Calculated properties

[r²SCAN] ZrRh₈Sb₂(001) surface (space group Immm), 18.2 Å film: avg. NN distance rNN = 2.655 Å, z_max − z_min of the slab's atomic positions = 16.53 Å, shortest nearest-neighbor distance = 2.607 Å